Computed values

| compound | experiment | theory | φBn [eV] |
|---|---|---|---|
| Ni(001) on Ga2O3(0001) (corundum structure) | Ni on Ga2O3 (β): Schottky barrier for electrons 1.07 eV (film, (-201) face, 298 K, Ni/Au contact on epitaxial layer, ideality factor 1.3, current-voltage) | r2SCAN+rVV10 with HSE06 band edges | 1.38 |